Computed values

Formula	Space group	Theory	V/N [Å³/atom]
CuNiS6	P21212	r2SCAN+rVV10	17